First-principles data

With r2SCAN meta-GGA, we obtain for cubic Ga6CrLa2(110) in Fm-3m, #225 (film thickness 6.3 Å) (remark: not the ground state) a surface formation energy of 1.13 J m-2.
Calculations on hexagonal InNiNb4C2(11-20) in P-6m2, #187 (film thickness 7.8 Å) with HSE06 hybrid DFT (remark: doubtful: it includes the strain energy of another functional's geometry) yield a surface formation energy of 2.48 J m-2.
With r2SCAN+SOC, we obtain for tetragonal Y2MgS3(110) in I4/mmm, #139 (film thickness 10.7 Å) (remark: doubtful: it includes the strain energy of another functional's geometry) a surface formation energy of 0.66 J m-2.
Calculations on rhombohedral Nb2Zr2C3(11-20) in R-3m, #166 (film thickness 8.0 Å) with r2SCAN meta-GGA yield a surface formation energy of 2.80 J m-2.
With HSE06 hybrid DFT, we obtain for orthorhombic CdSr2As2(100) in Cmc2_1, #36 (film thickness 6.6 Å) a surface formation energy of 0.89 J m-2.
Calculations on trigonal Cd2RaP2(11-20) in P-3m1, #164 (film thickness 6.6 Å) with PET-MAD-S 1.6 (machine-learned potential) yield a surface formation energy of 0.64 J m-2.
With HSE06 hybrid DFT, we obtain for tetragonal WV8(101) in I4/mmm, #139 (film thickness 5.7 Å) (remark: doubtful: it includes the strain energy of another functional's geometry) a surface formation energy of 2.90 J m-2.
Calculations on trigonal Ni2CoTi2Si4(11-20) in P3m1, #156 (film thickness 5.8 Å) with r2SCAN meta-GGA yield a surface formation energy of 2.16 J m-2.
With PET-OMAD-S (machine-learned potential), we obtain for hexagonal GaPtSr(11-20) in P-6m2, #187 (film thickness 6.5 Å) a surface formation energy of 0.91 J m-2.
Calculations on the (110) surface of Ti5In4 in I4/mmm (14.3 Å film) with r2SCAN meta-GGA yield a surface formation energy of 1.69 J m-2.
With GGA-PBEsol, we obtain for trigonal Al2Ti6O(0001) in P-3m1, #164 (film thickness 13.9 Å) a surface formation energy of 2.39 J m-2.
With r2SCAN+rVV10, we obtain for orthorhombic iron dinitride(010) in Pnnm, #58 (film thickness 9.1 Å) a surface formation energy of 1.52 J m-2.
Calculations on the (100) surface of ThPt2B2C in I4/mmm (5.7 Å film) with HSE06 hybrid DFT (remark: doubtful: it includes the strain energy of another functional's geometry) yield a surface formation energy of 2.20 J m-2.
Calculations on tetragonal ScCaSb(100) in I4/mmm, #139 (film thickness 6.7 Å) with r2SCAN meta-GGA yield a surface formation energy of 0.93 J m-2.
With GGA-PBEsol, we obtain for the (110) surface of WMoAl2 in P4mm (4.6 Å film) a surface formation energy of 1.97 J m-2.
Calculations on monoclinic In5N2P3(010) in Cm, #8 (film thickness 7.8 Å) with r2SCAN meta-GGA yield a surface formation energy of 0.75 J m-2.
Calculations on monoclinic Nb2Ta8Zr(001) in C2/m, #12 (film thickness 21.4 Å) with PET-MAD-S 1.6 (machine-learned potential) yield a surface formation energy of 2.72 J m-2.
With r2SCAN meta-GGA, we obtain for the (110) surface of Ba2SeTe in P4/mmm (13.5 Å film) a surface formation energy of 0.29 J m-2.
With r2SCAN meta-GGA, we obtain for tetragonal Mo2Ta5(001) in I4/mmm, #139 (film thickness 11.4 Å) a surface formation energy of 3.05 J m-2.
With HSE12s, we obtain for tetragonal ZnCu2CaBa2O6(101) in P4/mmm, #123 (film thickness 3.7 Å) (remark: doubtful: it includes the strain energy of another functional's geometry) a surface formation energy of 0.64 J m-2.
With HSE06 hybrid DFT, we obtain for the (100) surface of Ti2PdSi2 in P4/mbm (6.2 Å film) (remark: doubtful: it includes the strain energy of another functional's geometry) a surface formation energy of 2.18 J m-2.
With PET-OMat-S (machine-learned potential), we obtain for tetragonal Ir2V(001) in I4_1/amd, #141 (film thickness 17.3 Å) a surface formation energy of 3.18 J m-2.
With mBEEF, we obtain for the (110) surface of Sc2FePt in P4/mmm (4.5 Å film) (remark: doubtful: it includes the strain energy of another functional's geometry) a surface formation energy of 1.74 J m-2.
With vdW-DF-C09, we obtain for the (11-20) surface of LaZrNi2Ge2 in P-3m1 (6.3 Å film) (remark: doubtful: it includes the strain energy of another functional's geometry) a surface formation energy of 2.00 J m-2.
Calculations on orthorhombic Al5Zn2Sr(010) in Immm, #71 (film thickness 7.3 Å) with r2SCAN meta-GGA yield a surface formation energy of 0.90 J m-2.
Calculations on orthorhombic Sc3GeS2(001) in Immm, #71 (film thickness 5.6 Å) with HSE06 hybrid DFT (remark: doubtful: it includes the strain energy of another functional's geometry) yield a surface formation energy of 1.16 J m-2.
With PET-OMat-S (machine-learned potential), we obtain for the (100) surface of MgZn2S2Se in Imm2 (5.8 Å film) a surface formation energy of 0.43 J m-2.
Calculations on monoclinic Mo10Ta(110) in C2/m, #12 (film thickness 12.4 Å) with rev-vdW-DF2 (remark: doubtful: it includes the strain energy of another functional's geometry) yield a surface formation energy of 3.44 J m-2.
With HSE06 hybrid DFT, we obtain for monoclinic Al2Ga2PSb3(010) in Cm, #8 (film thickness 10.5 Å) a surface formation energy of 0.58 J m-2.
With PET-OMAD-S (machine-learned potential), we obtain for rhombohedral TaHf2VC4(11-20) in R-3m, #166 (film thickness 4.7 Å) a surface formation energy of 3.64 J m-2.
With r2SCAN+SOC, we obtain for monoclinic Cu5Sb(010) in C2/m, #12 (film thickness 3.7 Å) (remark: doubtful: it includes the strain energy of another functional's geometry) a surface formation energy of 1.16 J m-2.
Calculations on monoclinic GaIn3NAs3(010) in Cm, #8 (film thickness 8.1 Å) with HSE06 hybrid DFT (remark: doubtful: it includes the strain energy of another functional's geometry) yield a surface formation energy of 0.40 J m-2.